Calculated properties

Task: estimate the HSE06+D3(BJ) result for the sulfur vacancy (V_S) close to the interface of single-layer MoS2 with h-BN (1.5 Å into the monolayer MoS2 from interface 1, total charge 0, reaction: the S vacancy + H2 → 2 H on its cations) (remark: one path at one site in one model; may include a change elsewhere in the stack; a lower spin state wasn't relaxed; not checked against measurements).
Answer: transition-state energy relative to the isolated neutral site and gas-phase H2 0.52 eV

Task: estimate the r²SCAN+rVV10 result for O vacancy in the vicinity of the a-In2O3/a-HfO2 interface (6.5 Å into the amorphous In2O3 from interface 1, total charge 0, reaction: the O vacancy + H2 → 2 H on its cations) (remark: one path at one site in one model; more than one step, with one saddle converged; not checked against measurements).
Answer: transition-state energy relative to the isolated neutral site and gas-phase H2 1.09 eV

Task: estimate the r²SCAN+rVV10 result for O vacancy in the vicinity of the a-Al2O3/a-HfO2 interface (0.1 Å into the amorphous Al2O3 from interface 1, total charge 0, reaction: the O vacancy + H2 → 2 H on its cations) (remark: one path at one site in one model; more than one step, with one saddle converged; a lower spin state wasn't relaxed; not checked against measurements).
Answer: transition-state energy relative to the isolated neutral site and gas-phase H2 0.53 eV

Q: What does HSE06 hybrid DFT give for a regular Si-O bond near the interface of SiO2 on Si(001) (0.7 Å into the amorphous SiO2 from interface 1, total charge 0, reaction: among the atoms of Si-O + H2, a step that breaks H-H and forms Si-H and O-H) (remark: one path at one site in one model; a more direct path may be much lower; not checked against measurements)?
A: The transition-state energy relative to the isolated neutral site and gas-phase H2 is 2.57 eV.